compound  space group  method  minimum optical phonon frequency ω_min at the Γ point (imaginary modes negative) [cm-1]
orthorhombic PbSi3CGe3  Amm2  PBEsol  34.55
cubic SrZrF6  Fm-3m  r2SCAN  19.33